Computed values

Formula	Space group	Case	Functional	Calculated bandgap energy [eV]
monoclinic GaBaLiP2	C2/m, monoclinic	(100)-oriented surface, 10.8 Å film	vdW-DF-C09	0.50